Calculated properties

DFT-LDA predicts that Cu₂HgPbS₄ [I-42m] (at 2 GPa) has an electronic DOS in a window of about ±0.2 eV centered on the Fermi energy of 0.254 states/eV per atom.
HSE gives Ta2Nb2CN [P3m1] (-2% biaxial strain in the (11-20) plane) an electronic DOS in a window of about ±0.2 eV centered on the Fermi energy of 0.288 states/eV per atom, a ΔE vs. the undeformed cell of 19.60 meV atom⁻¹ and an average of the two in-plane principal stresses (tension taken as positive) of -11.98 GPa.
rVV10 gives ZrV2S3Se3 [P3m1] an electronic DOS in a window of about ±0.2 eV centered on the Fermi energy of 0.433 states/eV per atom, a spin polarisation near the Fermi level of 71.65 % and a largest atomic spin magnetic moment of 1.144 μB.
GGA-PBEsol predicts that NiAs-type titanium monoselenide [P6₃/mmc] (-2% biaxial strain in the (11-20) plane) has an electronic DOS in a window of about ±0.2 eV centered on the Fermi energy of 0.559 states/eV per atom, a ΔE vs. the undeformed cell of 9.672 meV atom⁻¹ and an average of the two in-plane principal stresses (tension taken as positive) of -4.837 GPa.
HSE predicts that TiPtCu₄ [F-43m] (+3% shear strain between [110] and [001]) has an electronic DOS in a window of about ±0.2 eV centered on the Fermi energy of 0.204 states/eV per atom, a ΔE vs. the undeformed cell of 1.544 meV atom⁻¹ and a tangential stress of 1.542 GPa.
SCAN+rVV10 predicts that LaSc₃S₄ [Pm-3m] (+1.5% biaxial strain in the (001) plane) has an electronic DOS in a window of about ±0.2 eV centered on the Fermi energy of 0.577 states/eV per atom, a ΔE vs. the undeformed cell of 4.650 meV atom⁻¹ and an average of the two in-plane principal stresses (tension taken as positive) of 3.412 GPa.
DFT-LDA gives Sc₃Sn [P6₃/mmc] an electronic DOS in a window of about ±0.2 eV centered on the Fermi energy of 1.826 states/eV per atom.
r²SCAN gives MgAu₂ZnAl [P3m1] an electronic DOS in a window of about ±0.2 eV centered on the Fermi energy of 0.241 states/eV per atom.
rVV10 predicts that TaNbGe [I4mm] (on the lattice of TaNbSn) has an electronic DOS in a window of about ±0.2 eV centered on the Fermi energy of 0.550 states/eV per atom and a Fermi-surface average of vF of 4.394 10⁵ m/s.
vdW-DF2 gives W₄MoC₅ [Amm2] an electronic DOS in a window of about ±0.2 eV centered on the Fermi energy of 0.170 states/eV per atom.
LDA+SOC predicts that MnPt₅ [Cmmm] has an electronic DOS in a window of about ±0.2 eV centered on the Fermi energy of 1.108 states/eV per atom, a largest atomic spin magnetic moment of 3.524 μB and a maximum absolute site-resolved orbital moment m_orb of 0.041 μB.
DFT-LDA predicts that SrPtAl [P-62m] has an electronic DOS in a window of about ±0.2 eV centered on the Fermi energy of 0.496 states/eV per atom.
HSE gives MgTa₂Ti [P4/mmm] an electronic DOS in a window of about ±0.2 eV centered on the Fermi energy of 0.748 states/eV per atom, a Fermi-surface average of vF of 2.703 10⁵ m/s, an elastic stiffness c11 of 188.4 GPa, an elastic stiffness c12 of 90.27 GPa, an elastic stiffness c13 of 88.55 GPa and an elastic stiffness c33 of 203.4 GPa.
MS-B86bl gives Sr6CuN [C2/m] an electronic DOS in a window of about ±0.2 eV centered on the Fermi energy of 0.744 states/eV per atom.
GGA-PBEsol predicts that Fe₂CoMn₂Ni [P4mm] (on the lattice of Fe2CoPt2Ni) (remark: doubtful) has an electronic DOS in a window of about ±0.2 eV centered on the Fermi energy of 1.286 states/eV per atom, a spin polarisation near the Fermi level of -29.10 % and a largest atomic spin magnetic moment of 3.239 μB.
MS-B86bl predicts that Ca₂RhPt₃ [R-3m] (+6.75% shear strain between [1-100] and [0001]) has an electronic DOS in a window of about ±0.2 eV centered on the Fermi energy of 0.431 states/eV per atom, a ΔE vs. the undeformed cell of 18.30 meV atom⁻¹ and a tangential stress of 4.722 GPa.
In the lab, unstrained Fe3Sn (D0_19, P63/mmc) shows an ordered moment of 2.27 μB (for Fe, 77 K). HSE gives hexagonal Fe₃Sn (-0.5% uniaxial strain along [1-100]) an electronic DOS in a window of about ±0.2 eV centered on the Fermi energy of 0.322 states/eV per atom, a spin polarisation near the Fermi level of -25.15 %, a largest atomic spin magnetic moment of 3.068 μB, a ΔE vs. the undeformed cell of -0.021 meV atom⁻¹ and a uniaxial normal stress (compression negative) of 0.264 GPa.
r²SCAN gives Cd₆Si₂N [Fm-3m] (on the lattice of Mg6Si2N) an electronic DOS in a window of about ±0.2 eV centered on the Fermi energy of 0.253 states/eV per atom.
r²SCAN predicts that Mn4Pd4Ge [I4/mmm] (remark: not the ground state) has an electronic DOS in a window of about ±0.2 eV centered on the Fermi energy of 0.432 states/eV per atom, a spin polarisation near the Fermi level of -22.03 % and a largest atomic spin magnetic moment of 4.152 μB.
MS0 predicts that V2Cr3 [I4/mmm] (-0.5% biaxial strain in the (110) plane) has an electronic DOS in a window of about ±0.2 eV centered on the Fermi energy of 0.655 states/eV per atom, a ΔE vs. the undeformed cell of 0.627 meV atom⁻¹ and an average of the two in-plane principal stresses (tension taken as positive) of -1.768 GPa.
r²SCAN predicts that Ta₃IrGa₅ [P-62m] has an electronic DOS in a window of about ±0.2 eV centered on the Fermi energy of 0.622 states/eV per atom.
GGA-PBEsol predicts that Eu4SSe2Te [Cmmm] (remark: doubtful) has an electronic DOS in a window of about ±0.2 eV centered on the Fermi energy of 1.722 states/eV per atom.
HSE predicts that Ni3Sn [P63/mmc] (+0.8% biaxial strain in the (10-10) plane) has an electronic DOS in a window of about ±0.2 eV centered on the Fermi energy of 0.322 states/eV per atom, a ΔE vs. the undeformed cell of 1.572 meV atom⁻¹ and an average of the two in-plane principal stresses (tension taken as positive) of 2.487 GPa.
r2SCAN+rVV10 gives WRuCoCu [Pmmm] an electronic DOS in a window of about ±0.2 eV centered on the Fermi energy of 0.460 states/eV per atom and a Fermi-surface average of vF of 3.385 10⁵ m/s.
r2SCAN+D3(BJ)-ATM gives Zr₃B₄ [Immm] an electronic DOS in a window of about ±0.2 eV centered on the Fermi energy of 0.435 states/eV per atom.
r²SCAN gives ZrAg₅O₃ [P31m] an electronic DOS in a window of about ±0.2 eV centered on the Fermi energy of 0.144 states/eV per atom.
DFT-LDA predicts that ZrWSe₂Te₂ [P2/m] has an electronic DOS in a window of about ±0.2 eV centered on the Fermi energy of 0.585 states/eV per atom.
vdW-DF-cx predicts that platinum silicide (PtSi) [C2/m] has an electronic DOS in a window of about ±0.2 eV centered on the Fermi energy of 0.306 states/eV per atom and a Fermi-surface average of vF of 10.65 10⁵ m/s.
AM05 gives Hf₄BN₃ [Pm-3m] an electronic DOS in a window of about ±0.2 eV centered on the Fermi energy of 0.277 states/eV per atom.
optB86b-vdW predicts that BaAu₂As₂ [P2₁/m] has an electronic DOS in a window of about ±0.2 eV centered on the Fermi energy of 0.383 states/eV per atom.
DFT-LDA gives YNi₃Cu₂ [P6/mmm] (+1.5% biaxial strain in the (0001) plane, other dimensions held) an electronic DOS in a window of about ±0.2 eV centered on the Fermi energy of 0.706 states/eV per atom.
DFT-LDA gives PdAu₄Sn [C2/m] (+2.25% biaxial strain in the (010) plane) an electronic DOS in a window of about ±0.2 eV centered on the Fermi energy of 0.342 states/eV per atom.